According to transition-state theory on rev-vdW-DF2//r2SCAN+rVV10 (no better than guessing on published processes), the initial uptake of dicarbonyl(methylcyclopentadienyl)(nitrosyl)molybdenum with no inhibitor on pristine Mo(110) against AlN(0001) whose top-layer Al atoms carry NH2 (75%) or NH3 (25%) (precursor at 10 Pa) (remark: this method missed its lab check on sticking probabilities; first steps on ideal surfaces, not a film's selectivity; this approach missed its lab check on selectivity; uptake on Mo(110) may be too high) has a log10 of the ratio of the uptake rate on Mo(110) to that on AlN at 150 °C of 19.6, a log10 of the ratio of the uptake rate on Mo(110) to that on AlN at 250 °C of 16.8 and a log10 of the ratio of the uptake rate on Mo(110) to that on AlN at 350 °C of 14.9.